DFT results

Crystal & Space group & System & Theory & Result \\
\hline
Cs$_2$PbSbH(010) & #11 & 13.9 Å film & rMS-RPBEl & E$_{vac}$ − E$_{CBM}$ 2.36 eV \\
LaNiO3 & C2/c & (010) surface, 10.9 Å film & HISS & highest spin moment of any atom 1.188 μB \\